HSE06-D3(BJ)//r²SCAN+rVV10 predicts that the reaction O-H* + MoO2Br2 → O-MoO2Br* + HBr on amorphous SiO2 with 4.1×10¹⁴ OH/cm² (1.45 nm² supercell) (remark: not checked against measurements; one patch of a glass that a learned potential made; the slab has a lower form) has a reaction energy (from the separated reactants to the adsorbed products) of -0.28 eV, a reaction energy (from the separated reactants to the separated products) of 0.12 eV and a desorption energy of the gaseous product of 0.40 eV. DFT-LDA predicts that Zn0.67Mg0.33O (wurtzite), Zr content 4.17% of cation sites, compensating cation vacancies 4.17% of cation sites (zero external stress, random alloy modelled by one Zn28Mg16Zr2O48 SQS) (remark: not checked against measurements) has a lattice constant a of 3.255 Å and a lattice constant c of 4.964 Å. ωB97M-V//ωB97X-D3(BJ) predicts that gaseous IrF5 (name: iridium pentafluoride) (remark: the singlet is spin-contaminated, so the true gap is probably about twice this) has an electronic energy of the singlet relative to the triplet of 0.28 eV. rev-vdW-DF2//r²SCAN+rVV10 gives AlCl3 adsorbed on β-Si3N4(0001) with 6.0 F and 6.0 NH per nm² (coverage 0.67 per nm², intact) (remark: not checked against measurements; counts from the monomer, though the vapour can be largely dimers) an adsorption energy (negative if bound) of -0.89 eV. a collision-limit estimate on PBE0-D3(BJ) with Lindemann falloff gives the gas-phase reaction Al(iPr-amd)Cl2 → Al(CH3CH(CH3)NC(CH3)NCHCH3)Cl2 + CH3 (iPr-amd: N,N'-diisopropylacetamidinate) (remark: not checked against measurements) a log10 of an upper bound on the rate constant in s⁻¹ (300 °C, in 100 Pa of N2) of -8.8. HSE06 hybrid DFT gives a substitutional silver atom (AgSi) in Si (most favourable atomic arrangement for each defect charge) (remark: the spin is unsure) a transition level above the valence band top at a hydrostatic volume change of -1.5% (0/-1) of 0.649 eV, a transition level above the valence band top at a hydrostatic volume change of +1.5% (0/-1) of 0.689 eV, a transition level above the valence band top at -2% biaxial strain in the (001) plane in the most favourable orientation (0/-1) of 0.645 eV, a transition level above the valence band top at +2% biaxial strain in the (001) plane in the most favourable orientation (0/-1) of 0.412 eV and a transition level above the valence band top at -1% strain under uniaxial stress along [110] in the most favourable orientation (0/-1) of 0.535 eV. r²SCAN+rVV10 gives CF3(ads) on clean Mo(110) (undissociated, 0.89 molecules/nm²) a deformation energy of the surface of 0.07 eV, a deformation energy of the adsorbate of 0.86 eV, an interaction energy of the deformed adsorbate and surface of -3.55 eV, a nonlocal dispersion term of the adsorption energy of -0.26 eV, a zero-point energy change on adsorption of 0.00 eV and a highest harmonic wavenumber of the adsorbate of 1117 cm-1. r2SCAN meta-GGA gives polar orthorhombic (Pca21) Hf0.5Zr0.5O2 with Sc on 6.25% of the cation sites and compensating vacancies on 1.56% of the O sites ((111) growth plane, 0% biaxial strain, disorder represented by a single quasi-random Hf15Zr15Sc2O63 supercell) (remark: not checked against measurements) a lattice constant a of 5.252 Å, a lattice constant b of 5.048 Å and a lattice constant c of 5.096 Å.